Calculated properties

We ran SCAN+rVV10 on MnCr<sub>2</sub>Se<sub>4</sub> in P-1 (biaxial ε<sub>∥</sub> = -2%, (001) plane) and found that its highest spin magnetic moment among all atomic sites is 4.183 μB.